Calculated properties

Compound, Symmetry, Method, Result
Ni2RhTe4, "Imma, no. 74", r²SCAN, interband part of Im ε(ω) at a photon energy of 0.5 eV 35; interband part of Im ε(ω) at a photon energy of 0.75 eV 49; interband part of Im ε(ω) at a photon energy of 1 eV 33; interband part of Im ε(ω) at a photon energy of 1.25 eV 27; interband part of Im ε(ω) at a photon energy of 1.5 eV 20; interband part of Im ε(ω) at a photon energy of 2 eV 17
Ag2AuSbTe4, "P2/m, no. 10", r²SCAN+rVV10, volume-normalised absorption cross-section of a small spherical particle in water over 400–700 nm 13 μm²/μm³; volume-normalised absorption cross-section of a small spherical particle in water over 700–1350 nm 4.2 μm²/μm³
CoGe13Si17P, "Pm, no. 6", r²SCAN, Si 3p orbital occupancy per atom 2.7; centroid of the occupied Si 3p PDOS (E_F = 0) -3.90 eV; P 3p orbital occupancy per atom 3.6; centroid of the occupied P 3p PDOS (E_F = 0) -3.98 eV
BaPdSb, "I4_1md, no. 109", r²SCAN+rVV10, average QTAIM charge of Ba 1.30 e; average QTAIM charge of Pd -0.71 e; average QTAIM charge of Sb -0.59 e
Sr2Zn3AlSn4, "P-4m2, no. 115", r²SCAN, Sn 5p orbital occupancy per atom 3.6; centroid of the occupied Sn 5p PDOS (E_F = 0) -3.06 eV
AcScO3, "Imma, no. 74", HSE06, calculated min. direct gap 5.72 eV; calculated energy gap including spin-orbit interaction 5.67 eV; calculated smallest direct gap including spin–orbit coupling (SOC) 5.67 eV
Ba6Co25S27, "P-1, no. 2", r²SCAN, VBM offset between the two spin channels 0.06 eV; opposite-spin conduction band edge above the CBM 0.04 eV
Nb5W, "Cmmm, no. 65", r²SCAN, N(E_F) 1.16 per eV per atom
C10H14B2Cl4MnN2O4, "P-1, no. 2", HSE06, calculated E_g 2.62 eV
Rb2TeS4, "C2/m, no. 12", HSE06, calculated min. direct gap 2.47 eV; calculated energy gap including spin-orbit interaction 2.31 eV; calculated smallest direct gap including spin–orbit coupling (SOC) 2.44 eV
K2Zr(BO3)2, "R-3m, no. 166", r²SCAN, K-site V_zz 1.75 ×10²¹ V/m²; η of the EFG at K 0.00; K quadrupolar coupling constant C_Q (absolute value) 2.55 MHz; highest K NQR frequency 1.27 MHz; Zr-site V_zz 1.51 ×10²¹ V/m²; η of the EFG at Zr 0.00
Cu3Au2Ga2, "C2/m, no. 12", r²SCAN, width of the photon-energy range with hyperbolic dispersion 0.00 eV; avg. Im ε_inter for λ from 800 to 2500 nm 48
B2 W0.5Mo0.5, -, r²SCAN, spectral reflectance R(λ) at 450 nm 55 %; spectral reflectance R(λ) at 550 nm 54 %; spectral reflectance R(λ) at 633 nm 55 %; spectral reflectance R(λ) at 650 nm 56 %
LaNiAuAl5, "Imm2, no. 44", r²SCAN, avg. Im ε_inter for λ from 800 to 2500 nm 23
V5B2Sb, "I4/mcm, no. 140", r²SCAN, magnetic moment per atom 0.00 μ_B/atom
BaMg2Ga, "Cmcm, no. 63", r²SCAN, C44 14.5 GPa; C55 36.5 GPa; C66 20.6 GPa